First-principles data

Within AM05, NaAuZn2Sn (I4mm) is found to have a DOS within ~0.2 eV of EF of 0.425 states/eV per atom.

Within HSE06, chalcopyrite copper gallium selenide (I-42d) (under an applied pressure of 1 GPa) is found to have a computed Eg^dir of 1.425 eV. Measurements on CuGaSe2 (chalcopyrite, I-42d) at ambient pressure find a band gap of 1.7 eV (298 K).

ordered Cs0.5Rb0.5LiS (P4mm) was studied in HSE06, where its bulk modulus K equals 21 GPa.

Within HSEsol, hcp Al (P63/mmc) is found to have a DOS within ~0.2 eV of EF of 0.361 states/eV per atom and a Fermi velocity averaged over the Fermi surface of 16.53 10⁵ m/s.

Within HSE06, Mo2AlNi (Cmmm) (remark: doubtful: it includes the strain energy of another functional's geometry) is found to have a formation enthalpy of -0.05 eV atom⁻¹.

Within AK13, InAl4P5 (Imm2) is found to have a hole effective mass (harmonic mean over directions) of 0.585 m_0.

BaMgAl3 (I-4m2) (fixed BaMgGa3 cell) was studied in HISS, where its DOS within ~0.2 eV of EF equals 0.280 states/eV per atom.

Within HSE06, ordered Ba0.5Sr0.5GaGe (P4mm) is found to have an average volume per atom of 27.7 Å³ per atom.

BeCdGe2As4 (I-4) was studied in rMGGAC, where its hole effective mass (harmonic mean over directions) equals 0.217 m_0.

Within LDA, TiRuIrAl (F-43m) is found to have an average volume per atom of 13.5 Å³ per atom.

Within SOGGA, ScV3O6 (R3) is found to have a net magnetic moment μ of 0.60 μB/atom.

Within EV93, NaBVO4 (I-4) is found to have a net magnetic moment μ of 0.14 μB/atom.

Cu2MgSiSe2Te2 (C2) was studied in LDA, where its electron effective mass m* equals 0.10 m_0.

HfNbN2 (P-6m2) (1/1 superlattice) was studied in r2SCAN, where its formation enthalpy equals -1.54 eV atom⁻¹.

ordered Sc0.25In0.5Ga0.25N (C2/m) (-1.5% (010) biaxial strain) was studied in r2SCAN, where its d_max from Ga to its first coordination shell equals 2.180 Å and its out-of-plane strain ε⊥ for the (010) orientation equals 0.932 %.

La4Cu3Zn (P4/mmm) (under an applied pressure of 8 GPa) was studied in HSE06, where its lowest optical phonon frequency at Γ (imaginary shown as negative) equals 44.03 cm⁻¹.